Computed values

According to DFT (PBEsol), VNi2Ge in P2_1/m has a density of states within about 0.2 eV of the Fermi level of 0.796 states/eV per atom. At the hybrid DFT (HSE06) level, InAlPSb in P3m1 shows a computed smallest direct gap of 0.757 eV and a hole mass (harmonic mean over directions) of 0.224 m_e. At the DFT (r2SCAN) level, LaY5Bi6 in C2/m (-0.8% [100] uniaxial strain) shows a density of states within about 0.4 eV of the Fermi level of 0.124 states/eV per atom, an energy relative to the unstrained cell of 0.508 meV/atom and a uniaxial stress, positive in tension of -0.592 GPa. At the HSE06+D3 level, C6F2N4S2 in P2_1/c (under an applied pressure of 6 GPa) shows a lattice constant a of 3.370 Å, a lattice constant b of 7.258 Å, a lattice constant c of 13.33 Å, a density of 2.404 g/cm³, a mean distance to the nearest neighbour of 1.370 Å and a mean distance from the F site to its first shell of neighbours of 1.325 Å. At the r2SCAN+rVV10 level, RhMnSe4 in C2/m shows a density of states within about 0.2 eV of the Fermi level of 0.453 states/eV per atom, a spin polarisation near the Fermi level of 9.38 % and a largest spin moment on one atom of 3.273 μB. According to DFT (PBEsol), Cd5MgS3Te3 in Cm has a hole mass (harmonic mean over directions) of 0.254 m_e. At the DFT (PBEsol) level, Ag2TcFCl5 in I4mm shows a lowest optical phonon at the zone centre (negative if imaginary) of -135.7 cm⁻¹. According to r2SCAN-L, Be6CdHgSe8 in F-43m has an onset of strong absorption (10 per μm) of 3.214 eV, a reflectance at 589 nm of 23.19 %, a refractive index at 589 nm of 2.857, an extinction coefficient at 589 nm of 0.028, a refractive index at 193 nm of 2.623 and an extinction coefficient at 193 nm of 2.368. According to DFT (r2SCAN), Al3In3P2N3Sb in Pmm2 ((100) biaxial strain, ε = +1%) has a longest distance from Sb to its first shell of neighbours of 2.715 Å and a strain normal to the (100) plane of -0.956 %. According to DFT (r2SCAN), Hf5Ga2C3 in R-3m ((10-10) biaxial strain, ε = -1.6%) has a density of states within about 0.2 eV of the Fermi level of 0.238 states/eV per atom, an energy relative to the unstrained cell of 9.331 meV/atom and a mean in-plane stress, positive in tension of -6.105 GPa. At the DFT (r2SCAN) level, CS14 in R-3m ((0001) biaxial strain, ε = -1.5%) shows a hole mass (harmonic mean over directions) of 3.069 m_e. At the DFT (PBEsol) level, a two-dimensional (2D) nanosheet of Sb2S3 (uniaxially strained by -0.8% along a shortest lattice vector) shows an electron affinity of 4.19 eV.